First-principles data

RPBE at r2SCAN's lattice run on rock-salt MgO, complex formed by lithium substituting for magnesium and interstitial hydrogen (Li_{Mg}–H_{i}), charge 0, Cs symmetry finished: H–O bond length at the defect = 0.983 Å, d(H···O) from the defect H to the closest acceptor it faces = 1.976 Å, Li–H bond length at the defect = 1.721 Å